DFT results

B20 PtAl [P213], vanadium on the platinum site, 1 in 16 / PBEsol / energy of substitution 2.4 eV
Pt2Al [Pnma], (100) slab, 5.4 Å film / PBEsol / calculated bandgap energy 0.0 eV
TiCoNiZn [F-43m], (110) surface, 8.1 Å film / PBEsol / specific surface energy 2.1 J m-2
Ir3CuZn4 [I4/mmm], (100) slab, 10.5 Å film / SG4 / density of states N(E) averaged over approximately E_F ± 0.2 eV 0.457 states/eV per atom
AgAu3In4O8 [R-3m] / mBJ / electron effective mass 0.53 mₑ
Mg5Sn2 [Ibam] / OFR2 (remark: doubtful: it includes the strain energy of another functional's geometry) / heat of formation -0.1 eV atom⁻¹
CaTiIr2Ge [I-4m2], neutral titanium on the calcium site, 25-atom cell / HSE06 / density of states N(E) averaged over approximately E_F ± 0.4 eV 0.482 states/eV per atom
FeCo5, film, in (010) orientation,, about 10 Å thick, with Ni for the outermost Co / PBEsol / total magnetic moment per atom 1.5 μB per atom
A15 V3Al, silver on the aluminum site, 25% Ag / PBEsol / unit-cell edge length a 4.763 angstrom / average distance from the dopant site to its 12 nearest neighbors 2.734 angstrom / volume change per atom 0.725 %
Ti3Sn [Pm-3m], cadmium on the tin site, 1 in 8 / r2SCAN+D3(BJ)-ATM / density of states N(E) averaged over approximately E_F ± 0.4 eV 1.312 states/eV per atom
HfNb3Pt4Ge4 [Pm] / PBEsol / density of states N(E) averaged over approximately E_F ± 0.4 eV 0.560 states/eV per atom / excess enthalpy over a mechanical mixture of Pnma HfPtGe and Pnma NbPtGe -1.312 meV/atom
ordered Ba0.5Sr0.5ZnSi0.5Sn0.5 [P3m1] / r2SCAN / heat of formation -0.5 eV atom⁻¹
ordered Ga0.4Al0.6P0.2As0.8 [Imm2], (100) slab, 8.0 Å film / PBEsol / VBM depth below vacuum 5.3 eV
Mn2FeAl3 [P4/mmm], (110) slab, 4.0 Å film / HSE06 (remark: doubtful: it includes the strain energy of another functional's geometry) / specific surface energy 1.1 J m-2
Nb2WMo6 [C2/m], (001) slab, 9.8 Å film / HSE06 / density of states N(E) averaged over approximately E_F ± 0.2 eV 0.634 states/eV per atom
TiHfTaSe6 [P1], neutral tantalum-site vacancy, 36-atom cell / r2SCAN+D3(BJ) / density of states N(E) averaged over approximately E_F ± 0.4 eV 0.240 states/eV per atom
ordered InP0.25As0.5Sb0.25 [I-42m], (100) slab, 15.4 Å film / PBEsol (remark: doubtful) / vacuum work function 4.6 eV
Ru2PdNiGe4 [Pm] / HSE12 / density of states N(E) averaged over approximately E_F ± 0.4 eV 0.170 states/eV per atom
Li3VOF5 [P1], chromium on the vanadium site, 1 in 4 / r2SCAN / net spin magnetisation per cell 5 Bohr magnetons / maximum local spin moment 1.728 Bohr magnetons
Ti3Fe5RuSi3 [Imm2] / r2SCAN / incompressibility 252 GPa
Ti3RuCu2 [P4/mmm] / PBEsol+DMFT / largest screened d-shell local moment in the paramagnetic phase 0.632 Bohr magnetons / largest instantaneous d-electron local moment 1.750 Bohr magnetons
Rb6In5GeAs6 [C2/m], close pair / HSE06 / calculated widest DOS gap near the Fermi level E_F 0.608 eV / calculated energy gap between occupied and unoccupied states 0.608 eV
TiWCo2Si4 [P2/m] / PET-OMat-S (machine-learned potential) / volume per atom 13 Å^3/atom
ordered BaSi0.5Ge1.5 [Imm2] / SOGGA (remark: doubtful: the cell and its end members may not have kept one structure) / excess enthalpy over a mechanical mixture of P6/mmm BaSi2 and P6/mmm BaGe2 11.06 meV/atom